DFT results

According to PBE, Si5GeN8 in I-4 (remark: doubtful: it includes the strain energy of another functional's geometry) has an enthalpy of mixing ΔH_mix from the I-43d end members Ge3N4 and Si3N4 of 4.530 meV per atom.